DFT results

formula  symmetry  theory  computed bandgap [eV]
AgCdAlTe<sub>3</sub>  Cm  an optimally tuned hybrid with spin-orbit coupling  1.54
Ag<sub>2</sub>HgSiTe<sub>3</sub>Se  P1  HSE06  1.58
YAgCr<sub>2</sub>O<sub>8</sub>  I-4  HSE06  2.47
Pb<sub>3</sub>Ga<sub>3</sub>SbSi<sub>2</sub>O<sub>14</sub>  P321  G0W0 with spin-orbit coupling  4.72
LuAuO<sub>2</sub>  R-3m  HSE06  3.54
PbGa<sub>2</sub>O<sub>4</sub>  Ama2  HSE06  4.78
Sc2Ti2O7  Fd-3m  DD-r2SCANH  4.31
Cd2V2O7  C2/m  HSE06  4.10